Q: What does ωB97M-V//ωB97X-D3(BJ) give for the gas-phase ligand exchange TaF5 + BCl3 → TaClF4 + BCl2F (remark: not checked against measurements)?
A: The 298 K reaction enthalpy is -29.3 kJ mol⁻¹, the reaction Gibbs energy ΔrG at 100 °C and 1 bar is -35.5 kJ mol⁻¹, the reaction Gibbs energy ΔrG at 200 °C and 1 bar is -37.0 kJ mol⁻¹, the reaction Gibbs energy ΔrG at 300 °C and 1 bar is -38.5 kJ mol⁻¹ and the reaction Gibbs energy ΔrG at 400 °C and 1 bar is -39.9 kJ mol⁻¹.

Q: What does r²SCAN-D4//ωB97X-D3(BJ) give for the gas-phase insertion pathway from ZrF4 + SiH2 to Zr(SiH2F)F3 (remark: the same calculation in ωB97M-V missed its lab check on transition metals' reaction enthalpies)?
A: The 298 K reaction enthalpy is -129.4 kJ mol⁻¹.

Q: What does r²SCAN+rVV10//PBE0-D3(BJ) give for the gas-phase reaction cyclo[CH(SiCl3)CHCHCHCH] → cyclo[C(SiCl2)CHCHCHCH] + HCl (remark: not checked against measurements)?
A: The ΔH_298K of reaction is 289.7 kJ mol⁻¹.

Q: What does r²SCAN-D4//PBE0-D3(BJ) give for the gas-phase reaction VF4 + H2O → VF3(OH) + HF (remark: not checked against measurements)?
A: The ΔH_298K for the reaction is 23.7 kJ mol⁻¹.

Q: What does RPBE//PBE0-D3(BJ) give for the gas-phase reaction SiBr2I2 → SiBr2 + I2 (remark: not checked against measurements)?
A: The ΔH_298K of reaction is 223.7 kJ mol⁻¹.

Q: What does RPBE//PBE0-D3(BJ) give for the gas-phase reaction Al(iPr-amd)(C2H5)2 → Al(CH3CH(CH3)NC(CH2)NCH(CH3)CH3)(C2H5) + C2H6 (iPr-amd: N,N'-diisopropylacetamidinate) (remark: not checked against measurements)?
A: The ΔH_298K of reaction is 97.4 kJ mol⁻¹.

Task: estimate the r²SCAN-D4//ωB97X-D3(BJ) result for the gas-phase silylation SiHCl3 + SiH2Cl2 → SiHCl2SiHCl2 + HCl (remark: not checked against measurements).
Answer: 298 K reaction enthalpy 99.1 kJ mol⁻¹

Task: estimate the PW6B95-D3(BJ)//ωB97X-D3(BJ) result for the gas-phase abstraction Ru(CH2CHCHCH2)(PhEt) + H → Ru(cyclo[C(CHCH3)CHCHCHCHCH])(CH2CHCHCH2) + H2 (PhEt: ethylbenzene) (remark: the same calculation in ωB97M-V missed its lab check on transition metals' reaction enthalpies).
Answer: 298 K reaction enthalpy -67.2 kJ mol⁻¹

Q: What does r²SCAN-D4//PBE0-D3(BJ) give for the gas-phase reaction AlH2(iPr-amd) → AlH2(CH3) + CH3CH(CH3)NCNCH(CH3)CH3 (iPr-amd: N,N'-diisopropylacetamidinate) (remark: not checked against measurements)?
A: The ΔH_298K of reaction is 264.2 kJ mol⁻¹.

Task: estimate the PBE0-D3(BJ)//ωB97X-D3(BJ) result for the gas-phase protolysis Al(C2H5)3 + N2H4 → Al(NH2NH)(C2H5)2 + C2H6.
Answer: 298 K reaction enthalpy -108.8 kJ mol⁻¹

Task: estimate the r²SCAN-D4//PBE0-D3(BJ) result for the gas-phase reaction TaF5 → TaF4 + F.
Answer: ΔH_298K of reaction 585.2 kJ mol⁻¹

Task: estimate the ωB97M-V//ωB97X-D3(BJ) result for the gas-phase reaction CoCp(CO)2 + SiCl(OSiH3)3 → CoCl(CO)2 + Si(OSiH3)3(cyclo[CHCHCHCHCH]) (second reactant: a molecular model of a chloride; surface modeled: silica) (remark: not checked against measurements).
Answer: 298 K reaction enthalpy 92.0 kJ mol⁻¹, reaction Gibbs energy ΔrG at 100 °C and 1 bar 87.7 kJ mol⁻¹, reaction Gibbs energy ΔrG at 200 °C and 1 bar 86.1 kJ mol⁻¹, reaction Gibbs energy ΔrG at 300 °C and 1 bar 84.4 kJ mol⁻¹ and reaction Gibbs energy ΔrG at 400 °C and 1 bar 82.7 kJ mol⁻¹

Q: What does PBE0-D3(BJ) give for the gas-phase reaction Al(C2H5)2Cl → Al(C2H5)Cl + C2H5 (remark: not checked against measurements)?
A: The ΔH_298K of reaction is 303.5 kJ mol⁻¹ and the reaction entropy at 298 K and 1 bar is 194 J/(mol K).

Q: What does ωB97M-V//PBE0-D3(BJ) give for the gas-phase reaction TeH(NHtBu) → Te + tBuNH2 (remark: not checked against measurements; spin-orbit coupling is treated only roughly)?
A: The ΔH_298K for the reaction is 44.4 kJ mol⁻¹, the ΔG_rxn at 298 K and 1 bar is 8 kJ mol⁻¹, the ΔG_rxn at 500 K and 1 bar is -17 kJ mol⁻¹ and the ΔG_rxn at 700 K and 1 bar is -41 kJ mol⁻¹.

Q: What does r²SCAN-D4//ωB97X-D3(BJ) give for the gas-phase abstraction Rh(acac)(cod) + OH → Rh(cyclo[CH2CH2CHCHCH2CHCHCH])(acac) + H2O (acac: acetylacetonate, cod: 1,5-cyclooctadiene) (remark: the same calculation in ωB97M-V missed its lab check on transition metals' reaction enthalpies)?
A: The 298 K reaction enthalpy is -125.5 kJ mol⁻¹.

Task: estimate the PW6B95-D3(BJ)//ωB97X-D3(BJ) result for the gas-phase reaction of Co(CO)3 with SiH2Cl2 giving the oxidative-addition product Co(SiH2Cl)Cl(CO)3 (remark: the same calculation in ωB97M-V missed its lab check on transition metals' reaction enthalpies).
Answer: 298 K reaction enthalpy -31.8 kJ mol⁻¹